{"formula": "wurtzite GaN", "sg": "P63mc", "case": "Fe on Ga's site next to Sn on Ga's site, charge +1, spin 5/2, about Cs symmetry, nucleus: Ga with 4 N at 1.94 to 1.95 Å, 3.19 Å from the atom with the most spin, mean of 2 alike", "xc": "PBEsol on HSE06 geometries", "remark": "the isotropic part lacks core polarization", "A_iso(⁶⁹Ga) [MHz]": 9.43, "⁶⁹Ga anisotropic hyperfine parameter b (A∥ = a + 2b) [MHz]": 1.22}